Formula; Space group; Method; dE_g/dP (HSE06) [meV per GPa]; Volume deformation potential aV of the HSE06 gap [eV]
thallium(I) orthosilicate; No. 86; HSE06, on r2SCAN's cells; -147; 3.51